- clean AlN(0001) 2x2, Al adatom model, neutral Sc atom on Al's site, 1.00 nm² cell: RPBE//r²SCAN+rVV10 (remark: r2SCAN+rVV10 missed its lab check; includes a rearrangement of the surface) segregation energy from the fifth atomic layer to an adatom's place (negative if favourable) 0.44 eV